Calculated properties

GGA-PBEsol run on CdHgZnTe3 in Pmm2, No. 25 finished: volume = 32.0 Å³/atom
HSE run on Zr2SnSe3Te3 in P3m1, No. 156 (remark: doubtful: it includes the strain energy of another functional's geometry) finished: formation energy = -0.95 eV/atom
r²SCAN run on LiSrCuClF5 in P1, No. 1 (remark: doubtful) finished: mean electron effective mass = 3.10 m_e
HSE run on CaMgBiH in P4/nmm finished: lowest optical phonon at the zone centre (negative if imaginary) = 66.74 cm⁻¹
GGA-PBEsol run on MgHgS2 in P-4m2, at 1 GPa finished: lowest optical phonon at the zone centre (negative if imaginary) = 50.09 cm⁻¹, mean lattice thermal conductivity at 300 K = 2.637 W/(m K), lattice thermal conductivity across the c axis at 300 K = 3.151 W/(m K), lattice thermal conductivity along the c axis at 300 K = 1.608 W/(m K), mean lattice thermal conductivity at 300 K with a single isotope of each element = 2.664 W/(m K)
r²SCAN run on CuAg in P6/mmm, on the lattice of CuIn (remark: without LO-TO splitting) finished: highest zone-center phonon frequency = 187 cm-1
PET-OMAD-S+D3(BJ) (machine-learned potential) run on chalcopyrite cadmium tin diarsenide, uniaxial strain ∥ [110]: +3%, transverse dimensions constant finished: lowest optical phonon at the zone centre (negative if imaginary) = 42.36 cm⁻¹
vdW-DF3-opt1 run on HfTe2 (hafnium(IV) telluride) in P6_3mc, No. 186 finished: volume = 29.9 Å³/atom
HSE run on LaAuSe2 in C2/m, No. 12, -3% (001) biaxial strain finished: theoretical smallest direct gap = 1.894 eV
GFN1-xTB (tight binding) run on anatase TiO2 in I41/amd, +0.8% uniaxial strain along [001] finished: theoretical band gap = 1.72 eV; vs observed: unstrained TiO2 (anatase, I41/amd): band gap = 3.2 eV (bulk)
r²SCAN run on ZnS (zinc monosulfide) in R3m, No. 160, +4.5% (0001) biaxial strain finished: energy relative to the unstrained cell = 36.69 meV/atom, mean in-plane stress, positive in tension = 6.245 GPa
HSE run on SrAsH in P2_1/m, No. 11, +1.6% (010) biaxial strain finished: lowest optical phonon at the zone centre (negative if imaginary) = 60.95 cm⁻¹
HSE run on ScZrTaO6 in P4_2nm, No. 102, +2.4% (001) biaxial strain, out-of-plane dimension fixed finished: theoretical smallest direct gap = 4.912 eV, mean in-plane stress, positive in tension = 9.638 GPa
BEEF-vdW run on LiVSe3 in Cm finished: volume = 27.2 Å³/atom
B3PW91 run on BiInS2 in R3m, No. 160 (remark: doubtful: the step to a band edge, which was taken from another method's bands, may not hold here) finished: theoretical band gap = 0.81 eV
HSE03 run on Hf6Mo3TlIn2 in Cmmm, No. 65 finished: volume = 20.2 Å³/atom